Within HSE06, the (001) surface of In2AlSb3 in I-4m2 (ending in half a plane of In over Sb and In, from the bulk band edges) is found to have a valence band maximum below the vacuum level of 4.59 eV. Within HSE06, a Ga$_7$AlP$_8$(110) slab in F-43m (Ga$_3$AlP$_4$ termination above Ga$_4$P$_4$, from the bulk band edges) is found to have a valence band maximum below the vacuum level of 5.80 eV. Within HSE06, a Ta$_2$Pt$_3$S$_8$(010) slab in Pbam (S termination above Pt and S, from the bulk band edges) is found to have a valence band maximum below the vacuum level of 6.10 eV. Within HSE06, a BaAg$_2$SiSe$_4$(001) slab in I-42m (half a plane of Ag termination above 2 Se, from the bulk band edges) is found to have a valence band maximum below the vacuum level of 5.03 eV. a MgCdTeSe(10-14) slab in R3m (Cd termination above Te, from the bulk band edges) was studied in r2SCAN+rVV10, where its valence band maximum below the vacuum level equals 5.07 eV. Within HSE06, a half-Heusler yttrium platinum antimonide(110) slab (YPtSb termination above YPtSb, from the bulk band edges) is found to have a valence band maximum below the vacuum level of 3.74 eV. The (010) surface of MgNiO3 in Pnma (ending in O over Ni, from the bulk band edges) was studied in r2SCAN+U, where its valence band maximum below the vacuum level equals 7.53 eV. a C$_{10}$H$_8$Br$_4$CdN$_2$(001) slab in P2$_1$/c (H termination above H, from the bulk band edges) was studied in HSE06, where its valence band maximum below the vacuum level equals 6.46 eV.